ordered In0.5Al0.5Se, 2D sheet | DFT-PBEsol | lattice constant a 3.849 Å | mean distance to the nearest neighbour 2.547 Å | height between the outermost atoms 5.138 Å | mean distance from Al to its 4 nearest neighbours 2.529 Å
triclinic Sb4As3Br3 (P-1, triclinic), Te dopant on a Br site (next to 6 Sb), 1 in 9 | PBE+D3(BJ) | lattice constant a 4.036 Å | lattice constant b 7.345 Å | lattice constant c 9.565 Å | mean distance from the doped site to its 6 nearest neighbours 3.152 Å | change in volume per atom -0.547 %
trigonal In2GaN3 (P3m1, trigonal) | DFT (r2SCAN) | lattice constant a 3.415 Å | lattice constant c 8.422 Å
Si5C (I-4m2), P substituting for Si (site 2 of 3), 1 in 45 | DFT-PBEsol | lattice constant a 3.567 Å | lattice constant c 15.35 Å | mean distance from the doped site to its 4 nearest neighbours 2.271 Å | change in volume per atom -0.350 %
Ni3Sn-type ZrNi3, Hf dopant on a Zr site, 16.7% Hf | DFT (r2SCAN) | lattice constant a 5.260 Å | lattice constant c 4.268 Å | mean distance from the doped site to its 12 nearest neighbours 2.649 Å | change in volume per atom -0.320 %
rhombohedral Al4BiAs2Sb (R3m, rhombohedral) | DFT-PBE | lattice constant a 4.260 Å | lattice constant c 41.88 Å | density 4.455 g/cm³ | mean distance to the nearest neighbour 2.552 Å | shortest distance between two atoms 2.485 Å
rhombohedral Ge7Si5 (R3, rhombohedral), N dopant on a Ge site (next to 3 Ge and 1 Si), 7.14% N | DFT (r2SCAN) | lattice constant a 6.694 Å | lattice constant c 19.03 Å | mean distance from the doped site to its 4 nearest neighbours 2.081 Å | change in volume per atom -4.776 %
tetragonal ordered W0.5Mo0.5O3 (P4/n, tetragonal), N dopant on an O site (next to 1 Mo), 1 in 24 | DFT-PBE (remark: doubtful: the cells may differ in a second way, such as a distortion that only some of them made, so their differences needn't come from the stated change) | lattice constant a 5.346 Å | lattice constant c 8.129 Å | change in volume per atom 2.266 %
cubic Zn2La (Fd-3m, cubic), Al dopant on a Zn site, 25% Al | DFT-PBE | lattice constant a 8.022 Å | mean distance from the doped site to its 6 nearest neighbours 2.832 Å | change in volume per atom 0.857 %
monoclinic ScSb3Te6 (Cm, monoclinic) | PBE+D3(BJ) | lattice constant a 7.298 Å | lattice constant b 4.214 Å | lattice constant c 20.19 Å
cubic ZnO (F-43m, cubic), In dopant on a Zn site, 1 in 16 | DFT-PBEsol | lattice constant a 4.597 Å | mean distance from the doped site to its 4 nearest neighbours 2.090 Å | change in volume per atom 2.572 %
ScNbB4 (Pmmm), S substituting for B (site 2 of 2), 1 in 16 | DFT-PBE | lattice constant a 3.134 Å | lattice constant b 3.442 Å | lattice constant c 5.442 Å | mean distance from the doped site to its 3 nearest neighbours 1.984 Å | change in volume per atom 3.109 %
monoclinic AlCu (C2/m, monoclinic) | DFT (r2SCAN) | lattice constant a 8.429 Å | lattice constant b 3.644 Å | lattice constant c 7.658 Å | density 5.697 g/cm³ | mean distance to the nearest neighbour 2.574 Å | β of the conventional cell 116.2 ° [measured: AlCu (body-centered orthorhombic): density 5.13 g/cm³]
monoclinic ordered Cd0.5Zn0.5Se0.125Te0.875 (Pm, monoclinic), Al dopant on a Zn site (site 2 of 4), 12.5% Al | DFT-PBE | lattice constant a 10.71 Å | lattice constant b 4.515 Å | lattice constant c 10.74 Å | mean distance from the doped site to its 4 nearest neighbours 2.713 Å | change in volume per atom 1.314 %
InAl4P3As2 (Cm) | DFT (r2SCAN) | lattice constant a 6.904 Å | lattice constant b 3.986 Å | lattice constant c 16.45 Å
monoclinic RuPtNi2Si4 (Pm, monoclinic) | DFT (r2SCAN) | lattice constant a 5.405 Å | lattice constant b 3.179 Å | lattice constant c 6.129 Å | density 8.291 g/cm³ | mean distance to the nearest neighbour 2.342 Å | mean distance from Ru to its 10 nearest neighbours 2.599 Å